DFT results

Ba2Cd (I4/mmm)
functional: rev-vdW-DF2
net magnetic moment μ: 0.00 μ_B/atom

CuZr (Pm-3m, #221)
functional: GGA-PBE
net magnetic moment μ: 0.20 μ_B/atom

CuIrTe3 (R3m, #160)
functional: GGA-PBE
net magnetic moment μ: 0.00 μ_B/atom

ClH2N (P2_1, #4)
functional: r²SCAN+D4
net magnetic moment μ: 0.00 μ_B/atom

Na3OPS3 (Cmc2_1, #36)
functional: r²SCAN+rVV10
net magnetic moment μ: 0.00 μ_B/atom

F2O2W (Cmcm, #63)
functional: LDA
net magnetic moment μ: 0.00 μ_B/atom

Be3CoNi (Cmcm, #63)
functional: r²SCAN
net magnetic moment μ: 0.00 μ_B/atom

AlRbTe2 (C2/c, #15)
functional: r²SCAN
net magnetic moment μ: 0.00 μ_B/atom

Be4NiRuTi2 (P4/mmm, #123)
functional: GGA-PBE
net magnetic moment μ: 0.00 μ_B/atom

PbBeSiO4 (Cc)
functional: GGA-PBEsol
net magnetic moment μ: 0.00 μ_B/atom

Be4Li3Si4 (I4/mmm, #139)
functional: r²SCAN
net magnetic moment μ: 0.00 μ_B/atom

BeClI (Ima2, #46)
functional: r²SCAN+rVV10
net magnetic moment μ: 0.00 μ_B/atom

Cu3PSSe3 (Pmn2_1, #31)
functional: r²SCAN
net magnetic moment μ: 0.00 μ_B/atom

Pd4SrY3 (Im-3m, #229)
functional: GGA-PBEsol
net magnetic moment μ: 0.00 μ_B/atom

BrH2Li5N2 (I4/mmm, #139)
functional: r²SCAN
net magnetic moment μ: 0.00 μ_B/atom

AlF6HSr (C2, #5)
functional: r²SCAN
net magnetic moment μ: 0.00 μ_B/atom

BaP3Pd3Th2 (P-6m2, #187)
functional: r²SCAN
net magnetic moment μ: 0.00 μ_B/atom

F9Hg6PTe4 (I4/m, #87)
functional: r²SCAN
net magnetic moment μ: 0.00 μ_B/atom

O2Te (P2_1, #4)
functional: r²SCAN+rVV10
net magnetic moment μ: 0.00 μ_B/atom

α-ThSi2-type LaSi2 (I41/amd)
functional: r²SCAN
net magnetic moment μ: 0.00 μ_B/atom

MgPt (P4/mmm, #123)
functional: GGA-PBEsol
net magnetic moment μ: 0.00 μ_B/atom

spinel In2MgSe4
functional: r²SCAN+rVV10
net magnetic moment μ: 0.00 μ_B/atom

TiMoP2 (P-6m2)
functional: GGA-PBEsol
net magnetic moment μ: 0.00 μ_B/atom

Na2SSe2Ti (Imm2, #44)
functional: r²SCAN+rVV10
net magnetic moment μ: 0.00 μ_B/atom